GaAlP2 (R3m) by PBE+D3(BJ) → direction-averaged hole mass mh (harmonic mean) 0.293 m_e
Mo₄SSe₇ (Cm), at 2 GPa by GFN1-xTB (tight binding) → direction-averaged hole mass mh (harmonic mean) 1.084 m_e